DFT results

Hg4 S4 Se1 Zn1 (R3m), on the lattice of Cd4ZnS4Se | MACE-MPA-0 (machine-learned potential) | lowest optical phonon frequency at Γ (imaginary shown as negative): 19.32 1/cm
Cu1 Nb1 Rh2 (Fm-3m) | PBEsol | lowest optical phonon frequency at Γ (imaginary shown as negative): 179.3 1/cm
Mo3 Nb1 (Immm) | PET-MAD-S 1.6 (machine-learned potential) | lowest optical phonon frequency at Γ (imaginary shown as negative): 149.8 1/cm
Fe1 La2 Mn1 O6 (R-3) | SevenNet-l3i5 (machine-learned potential) | lowest optical phonon frequency at Γ (imaginary shown as negative): -256.2 1/cm
Ac1 Lu1 Na2 Se4 (P2/m) | PBEsol | lowest optical phonon frequency at Γ (imaginary shown as negative): 47.09 1/cm | mean electronic dielectric constant ε_∞: 6.036 | static refractive index n(0) averaged over directions: 2.457
P1 Te1 Ti1 (Immm) | r2SCAN | lowest optical phonon frequency at Γ (imaginary shown as negative): 123.8 1/cm
Mo1 Nb2 W3 (P4/mmm) | r2SCAN | lowest optical phonon frequency at Γ (imaginary shown as negative): 88.64 1/cm
Ca1 Cl1 O1 (C2/m) | HSE06+D3 | lowest optical phonon frequency at Γ (imaginary shown as negative): 94.60 1/cm